- AlF3/Ir(111): rev-vdW-DF2 shortest Al-Ir distance (adsorbate Al, surface Ir) 2.54 angstrom, shortest F-Ir distance (adsorbate F, surface Ir) 2.29 angstrom, maximum Al–F bond distance in the adsorbate 1.75 angstrom